Stillinger-Weber (force field) run on Zn7S4Se3 [R3m], R3m order with 43% unlike pairs finished: E_rel (reference: R3m ordering, 29% unlike pairs) = 1.169 meV atom⁻¹